Crystal & Symmetry & Method & Result \\
\hline
Y2CoZn & P4/mmm & r²SCAN & zz component of the Zn electric-field-gradient tensor in its principal axis system -1.92 ×10²¹ V/m²; η$_Q$(Zn) 0.00; magnitude of the Zn quadrupole coupling constant 5.65 MHz; highest-frequency Zn NQR line 1.70 MHz \\
Ca$_3$MnI$_8$ & R$\bar{3}$m & r²SCAN+U+rVV10 & zz component of the Ca electric-field-gradient tensor in its principal axis system 0.51 ×10²¹ V/m²; η$_Q$(Ca) 0.05; magnitude of the Ca quadrupole coupling constant 0.506 MHz; highest-frequency Ca NQR line 0.108 MHz; zz component of the Mn electric-field-gradient tensor in its principal axis system -0.074 ×10²¹ V/m²; η$_Q$(Mn) 0.03 \\
Ni$_2$RhSb & P4/mmm & r²SCAN & zz component of the Sb electric-field-gradient tensor in its principal axis system 3.99 ×10²¹ V/m²; η$_Q$(Sb) 0.00; magnitude of the Sb quadrupole coupling constant 52.4 MHz; highest-frequency Sb NQR line 15.7 MHz \\
Ni$_2$CoTi$_3$(PO$_4$)$_6$ & P1 & r²SCAN+U & zz component of the Co electric-field-gradient tensor in its principal axis system 10.1 ×10²¹ V/m²; η$_Q$(Co) 0.24; magnitude of the Co quadrupole coupling constant 102 MHz; highest-frequency Co NQR line 21.8 MHz \\